[RPBE] Ru adatom on pseudomorphic 2 ML Ag/Pt(111) (remark: not checked against measurements; the added element's arrangement is assumed): hopping barrier along the easiest diffusion direction = 0.064 eV
[PBEsol + spin-orbit coupling + Landauer transport] Ru at the Σ3 (111)[1-10] symmetric tilt grain boundary in bcc W, sitting substitutionally on W positions, solute excess counted as 1.44 solute atoms per nm² (remark: the same calculation in r2SCAN missed its lab check on pure metals' clean boundaries; may not be converged): solute-induced increase in specific grain boundary resistance = 0.020 fΩ m², specific resistance (resistance × area) = 1.46 fΩ m², mean reflection coefficient for electrons = 53.6 %, area-normalised Landauer conductance, G/A = 0.3675 ×10¹⁵ S/m²